DFT results

crystal & symmetry & system & functional & remark & result \\
\hline
ordered Ga$_{0.5}$Al$_{0.5}$BN$_2$ & Amm2 & under biaxial strain of -0.8% in the (001) plane & PBEsol & - & energy relative to the unstrained cell 1.690 meV/atom; mean in-plane stress, positive in tension -3.950 GPa \\
ordered LiCl$_{0.5}$I$_{0.5}$ & I$\bar{4}$2d & under biaxial strain of +1.5% in the (001) plane & LDA & - & energy relative to the unstrained cell 0.517 meV/atom; mean in-plane stress, positive in tension 0.212 GPa \\
ordered Hf$_{0.5}$Zr$_{0.5}$O$_2$ & P$\bar{4}$m2 & under +1.5% shear between [001] and [110] & PET-OMAD-S (machine-learned potential) & - & energy relative to the unstrained cell 0.308 meV/atom; shear stress 0.552 GPa \\
Au$_2$AsPO$_8$ & C2 & +3.6% strain applied along the [010] axis & SCAN+rVV10 & doubtful: it relaxed to a cell whose proportions differ from the given one's by over 8% & energy relative to the unstrained cell 0.141 meV/atom; uniaxial stress, positive in tension 0.095 GPa \\
LiO & C2/m & -3.6% uniaxial strain along [010] & GAM & - & energy relative to the unstrained cell 4.036 meV/atom; uniaxial stress, positive in tension -3.297 GPa \\
PbLu$_2$I$_2$ & R$\bar{3}$m & under biaxial strain of -0.75% in the (0001) plane & r²SCAN+D3(BJ) & - & energy relative to the unstrained cell 1.000 meV/atom; mean in-plane stress, positive in tension -0.602 GPa \\
zinc blende MgTe & - & +2.4% strain applied along the [110] axis & vdW-DF & - & energy relative to the unstrained cell 2.313 meV/atom; uniaxial stress, positive in tension 0.852 GPa \\
PdRb$_2$AsP & P2$_1$/m & under biaxial strain of +1.2% in the (001) plane & r2SCAN & - & energy relative to the unstrained cell 0.732 meV/atom; mean in-plane stress, positive in tension 0.323 GPa \\
TaLi$_7$O$_6$ & R3 & +2.4% biaxial strain in (0001), no Poisson relaxation & PBEsol & - & energy relative to the unstrained cell 6.930 meV/atom; mean in-plane stress, positive in tension 4.768 GPa \\
ordered HgSe$_{0.8}$Te$_{0.2}$ & R3m & uniaxial strain ∥ [0001]: +2.4%, transverse dimensions constant & LDA & - & energy relative to the unstrained cell 4.380 meV/atom; uniaxial stress, positive in tension 1.972 GPa \\
ordered CuIn$_{0.5}$Al$_{0.5}$S$_2$ & I$\bar{4}$2m & -3% strain applied along the [001] axis & mBEEF & - & energy relative to the unstrained cell 3.514 meV/atom; uniaxial stress, positive in tension -1.421 GPa \\
ordered Sn$_{0.25}$Ge$_{0.625}$Si$_{0.125}$ & P3m1 & uniaxial strain ∥ [0001]: +3%, transverse dimensions constant & r2SCAN & - & energy relative to the unstrained cell 9.853 meV/atom; uniaxial stress, positive in tension 4.014 GPa \\
Zn$_3$Cd$_4$S$_5$Te$_2$ & R3m & +1% biaxial strain in (0001), no Poisson relaxation & Stillinger-Weber (force field) & - & energy relative to the unstrained cell 2.889 meV/atom; mean in-plane stress, positive in tension 1.816 GPa \\
chalcopyrite AlAgTe$_2$ & - & +0.8% strain applied along the [110] axis & PBEsol & - & energy relative to the unstrained cell 0.290 meV/atom; uniaxial stress, positive in tension 0.389 GPa \\
VTl$_3$O$_4$ & Imm2 & uniaxial strain ∥ [100]: +1.5%, transverse dimensions constant & MACE-MPA-0 (machine-learned potential) & - & energy relative to the unstrained cell 0.845 meV/atom; uniaxial stress, positive in tension 0.811 GPa \\
BSi$_2$As & I$\bar{4}$2d & under biaxial strain of +0.75% in the (001) plane & r²SCAN+D3(BJ) & - & energy relative to the unstrained cell 1.322 meV/atom; mean in-plane stress, positive in tension 1.746 GPa \\